Simulation summary

With PET-OMat-S (machine-learned potential), we obtain for Mn3GeTe4 (space group I-42m, No. 121) (remark: not the ground state; without LO-TO splitting) a maximum zone-center phonon frequency (no LO-TO splitting) of 181 cm-1.